{"compound": "a-InGaZnO4 (low density, 4.75 g/cc)", "system": "O atom (bonded to 2 In and 1 Ga; 2.99 Å from the defect) at an O vacancy (charge 0; the missing O was bonded to 2 In and 1 Zn; nearest metals Zn at 1.6 Å, In at 1.9 Å, In at 2.5 Å, Ga at 3.0 Å and Ga at 3.5 Å)", "method": "r2SCAN", "remark": "not checked against measurements; a learned potential made the glass; with the core hole its sign may differ", "initial-state contribution to the O 1s binding energy shift from the average over O atoms in the defect-free film [eV]": -0.28, "initial-state chemical shift of the O 1s XPS binding energy from the same atom's defect-free value [eV]": -0.22}